Calculated properties

Ba3Cu2O5Sc2Te2 (I4/mmm) by DFT-PBEsol → reciprocal of the direction-averaged inverse hole effective mass 0.474 m_e
Al2CuPSe2 (I-4m2) by DFT-HSE06 → theoretical bandgap 2.08 eV
YTi2Al4 (I4/mmm) by DFT-r2SCAN → mean density of states in a window of roughly ±0.2 eV centred on EF 0.894 states/eV per atom
Na2ZnSiTe4 (I-4) by DFT-PBEsol → reciprocal of the direction-averaged inverse hole effective mass 0.389 m_e, elastic constant C11 46.25 GPa, elastic constant C12 21.32 GPa, elastic constant C13 20.47 GPa, elastic constant C33 17.99 GPa
YClBr2 (C2/m), +2.25% biaxial strain in the (001) plane by DD-r2SCANH → theoretical bandgap 7.17 eV
MoO6W (R3m), pressurized to 4 GPa by MACE-MPA-0 (machine-learned potential) (remark: without LO-TO splitting) → ω_max(Γ) 1044 cm-1
CaPb2SnTe4 (P4/mmm), biaxially strained by +2.4% in the (001) plane by DFT-PBEsol → cell volume per atom 34.0 Å^3/atom
Hf4N (Pm-3m), uniaxially strained by -1.5% along [001] by DFT-PBEsol → cell volume per atom 17.5 Å^3/atom
AlCu2GaS4 (I-4) by DFT-r2SCAN → theoretical bandgap 1.71 eV
Al4AsP2Sb (Amm2), biaxially strained by +0.75% in the (001) plane by DFT (LDA) → theoretical bandgap 0.48 eV
LaNaS2 (R3m) by DFT-HSE06 → calculated density 3.549 g/cm³, average nearest-neighbor distance 2.910 Å, unit cell dimension a 4.168 Å, c lattice constant 21.09 Å, average distance from the Na site to its 7 nearest neighbors 3.163 Å
HSbS2 (C2/m), +2.4% biaxial strain in the (010) plane, other dimensions held by PBEsol+D3(BJ) → theoretical lowest direct bandgap 1.160 eV